At the CCSD(T)//PBE0-D3(BJ) level, the gas-phase reaction PtCl2(cod) → PtCl(cod) + Cl (cod: 1,5-cyclooctadiene) (remark: not checked against measurements) shows a bond dissociation enthalpy at 298 K of 351.6 kJ/mol.
According to ωB97M(2)//PBE0-D3(BJ), the gas-phase reaction MoCl4(OiPr) → MoCl4 + OiPr (remark: not checked against measurements) has a bond dissociation enthalpy at 298 K of 256.4 kJ/mol.
At the ωB97M(2)//PBE0-D3(BJ) level, the gas-phase reaction MoCl5(SMe) → MoCl5 + SMe (remark: not checked against measurements; the program warned about an electronic state) shows a bond dissociation enthalpy at 298 K of 87.9 kJ/mol.
According to ωB97M-V//PBE0-D3(BJ), the gas-phase reaction Zr(NHMe)4 → Zr(NHMe)3 + NHMe (remark: not checked against measurements) has a bond dissociation enthalpy at 298 K of 383.3 kJ/mol, a Gibbs energy of reaction at 298 K and 1 bar of 332 kJ/mol, a Gibbs energy of reaction at 500 K and 1 bar of 296 kJ/mol and a Gibbs energy of reaction at 700 K and 1 bar of 260 kJ/mol.
At the PBE0-D3(BJ) level, the gas-phase reaction Fe(dmap)2 → Fe(dmap) + dmap (dmap: 1-dimethylamino-2-propoxo) (remark: not checked against measurements; the functionals disagree widely; a ground state's spin is unsure) shows a bond dissociation enthalpy at 298 K of 434.1 kJ/mol and a reaction entropy at 298 K and 1 bar of 216 J/(mol K).
At the ωB97M-V//PBE0-D3(BJ) level, the gas-phase reaction Sn(CF3)Cl3 → SnCl3 + CF3 shows a bond dissociation enthalpy at 298 K of 240.5 kJ/mol, a Gibbs energy of reaction at 298 K and 1 bar of 187 kJ/mol, a Gibbs energy of reaction at 500 K and 1 bar of 148 kJ/mol and a Gibbs energy of reaction at 700 K and 1 bar of 110 kJ/mol.
At the PBE0-D3(BJ) level, the gas-phase reaction YPhCl2 → YCl2 + Ph (remark: not checked against measurements) shows a bond dissociation enthalpy at 298 K of 322.7 kJ/mol and a reaction entropy at 298 K and 1 bar of 163 J/(mol K).
At the ωB97M-V//PBE0-D3(BJ) level, the gas-phase reaction In(vinyl)Cl2 → InCl2 + vinyl (remark: not checked against measurements) shows a bond dissociation enthalpy at 298 K of 294.1 kJ/mol, a Gibbs energy of reaction at 298 K and 1 bar of 243 kJ/mol, a Gibbs energy of reaction at 500 K and 1 bar of 207 kJ/mol and a Gibbs energy of reaction at 700 K and 1 bar of 172 kJ/mol.
According to PBE0-D3(BJ), the gas-phase reaction CH3 → CH2 + H has a bond dissociation enthalpy at 298 K of 453.9 kJ/mol and a reaction entropy at 298 K and 1 bar of 115 J/(mol K).
According to ωB97M(2)//PBE0-D3(BJ), the gas-phase reaction GaMe2Et → GaMe2 + Et (remark: not checked against measurements) has a bond dissociation enthalpy at 298 K of 301.0 kJ/mol.
At the r2SCAN-D4//PBE0-D3(BJ) level, the gas-phase reaction La(dmae)3 → La(dmae)2 + dmae (dmae: 2-dimethylaminoethoxo) (remark: not checked against measurements; the functionals disagree widely) shows a bond dissociation enthalpy at 298 K of 469.4 kJ/mol.
According to r2SCAN-D4//PBE0-D3(BJ), the gas-phase reaction Pt(tfac)2 → Pt(tfac) + tfac (tfac: trifluoroacetylacetonato) (remark: not checked against measurements) has a bond dissociation enthalpy at 298 K of 483.9 kJ/mol.
According to CCSD(T)//PBE0-D3(BJ), the gas-phase reaction Ti(OMe)4(py) → Ti(OMe)4 + pyridine (py: pyridine) (remark: not checked against measurements) has a bond dissociation enthalpy at 298 K of 60.8 kJ/mol.
According to ωB97M-V//PBE0-D3(BJ), the gas-phase reaction Fe(dmamp)2 → Fe(dmamp) + dmamp (dmamp: 1-dimethylamino-2-methyl-2-propoxo) (remark: not checked against measurements; the functionals disagree widely; a ground state's spin is unsure) has a bond dissociation enthalpy at 298 K of 476.2 kJ/mol, a Gibbs energy of reaction at 298 K and 1 bar of 410 kJ/mol, a Gibbs energy of reaction at 500 K and 1 bar of 362 kJ/mol and a Gibbs energy of reaction at 700 K and 1 bar of 314 kJ/mol.
According to PBE0-D3(BJ), the gas-phase reaction IrF4 → IrF3 + F (remark: not checked against measurements) has a bond dissociation enthalpy at 298 K of 382.1 kJ/mol and a reaction entropy at 298 K and 1 bar of 150 J/(mol K).
According to ωB97M(2)//PBE0-D3(BJ), the gas-phase reaction Ga(OAc)3 → Ga(OAc)2 + OAc (remark: not checked against measurements) has a bond dissociation enthalpy at 298 K of 454.4 kJ/mol.